DFT results

compound, symmetry, system, functional, remark, result, experiment
Eu(OH)2·H2O, Pmc21, -, GGA-PBE, -, "largest atomic magnetic moment 6.73 μ_B; saturation magnetic polarisation J_s 1.05 T; abs(P(E_F)) 91 %; lowest energy among non-FM spin configurations, referenced to FM 1 meV per magnetic atom", -
CoFe4MnO8, F-43m, start: HSE06, spin-polarised G0W0 from HSE06, -, separation between the conduction band edge and the lowest unoccupied d level in G₀W₀ starting from HSE06 0.00 eV, -
Lu2O6RbTa, Cm, -, HSE06 hybrid DFT, -, theoretical direct gap E_g^dir 5.74 eV, -
GeMn2, I4/mmm, -, "LDA, by a search for non-collinear orders", -, net magnetic moment (non-collinear calculation) 2.57 μB per formula unit, -
MgO4Tm2, Fd-3m, -, r2SCAN meta-GGA, 4f moments left out, net spin moment 0.00 μB/atom, -
AlIrOs3Si3, R3, spin polarization neglected, r2SCAN+rVV10, -, theoretical direct gap E_g^dir 0.37 eV, -
calcite-type ScBO3, R-3c, -, r2SCAN meta-GGA, -, modulus of rigidity 86 GPa; Young's modulus 222 GPa, -
BaFe2Se4, I4/m, -, r2SCAN+rVV10, -, crystallographic density D_x 5.31 g/cm3; E_compound − E_competing phases -44 meV atom⁻¹; crystal binding energy relative to isolated atoms 4.28 eV per atom, -
BaS5Sr2Ti, I4/mcm, -, r2SCAN+rVV10, -, net spin moment 0.00 μB/atom, -
F7In2Li, Cmme, -, r2SCAN meta-GGA, -, V/N 16.0 A^3/atom, -
YPd2O4, I41/a, -, r2SCAN meta-GGA, -, crystallographic density D_x 7.35 g/cm3; E_compound − E_competing phases -20 meV atom⁻¹; crystal binding energy relative to isolated atoms 5.19 eV per atom; Fermi-level density of states 0.34 per eV per atom, -
MgO6OsSr2, I4/m, -, HSE06 hybrid DFT, -, theoretical direct gap E_g^dir 0.15 eV, -
BaSi2, P4332, -, HSE06 hybrid DFT, -, theoretical energy gap 0.37 eV, BaSi2 (Pnma): band gap = 1.3 eV
Ag6Cs12F19, P1, -, HSE06 hybrid DFT, -, largest atomic magnetic moment 0.58 μ_B; saturation magnetic polarisation J_s 0.01 T, -
Ca4Fe2Al2O11, I4/m, -, r2SCAN meta-GGA, -, net spin moment 0.00 μB/atom, -
Ra2BiI, Amm2, -, r2SCAN+rVV10, -, V/N 45.5 A^3/atom, -
Ba3CrFe4O12, R3, -, r2SCAN+U, -, crystallographic density D_x 4.55 g/cm3; E_compound − E_competing phases 18 meV atom⁻¹, -
Bi3Li7Yb, I4mm, -, r2SCAN+rVV10, -, V/N 21.3 A^3/atom, -
Cs2F9SbTl4, P1, -, r2SCAN+rVV10, -, net spin moment 0.00 μB/atom, -
lithium hexafluoroaurate, R-3, -, r2SCAN+rVV10, -, V/N 11.6 A^3/atom, -
Os3V3W2, Pmm2, -, r2SCAN meta-GGA, -, V/N 14.4 A^3/atom, -
Cl6NaVW, P312, -, r2SCAN+U, -, enthalpy of formation -1.48 eV per atom, -
Cl6FeMn2, Pnnm, -, r2SCAN+U+rVV10, -, V/N 21.6 A^3/atom, -
Ga2Li5, C2/m, -, r2SCAN meta-GGA, -, enthalpy of formation -0.28 eV per atom, -
CeF6Mg, Fm-3m, -, r2SCAN meta-GGA, -, net spin moment 0.00 μB/atom, -
GdRb5S4, Pmmn, -, GGA-PBE, -, enthalpy of formation -1.33 eV per atom, -
Br4I2MnTc, C2, -, r2SCAN+U, -, crystallographic density D_x 4.44 g/cm3, -
Ba2ClP, R-3m, -, HSEsol, -, enthalpy of formation -1.86 eV per atom, -
Ba2CrCuO6, P2, -, r2SCAN+U, -, enthalpy of formation -2.13 eV per atom, -
LaAuGa, P63/mmc, no spin, r2SCAN meta-GGA, -, crystallographic density D_x 9.52 g/cm3; crystal binding energy relative to isolated atoms 4.28 eV per atom; Fermi-level density of states 0.395 per eV per atom, -
PbS4Tl2Zr, C2/c, -, GGA-PBE, -, crystallographic density D_x 6.56 g/cm3; E_compound − E_competing phases -8 meV atom⁻¹; crystal binding energy relative to isolated atoms 4.08 eV per atom, -
AgGdSn, P6_3mc, -, r2SCAN meta-GGA, -, net spin moment 0.00 μB/atom, -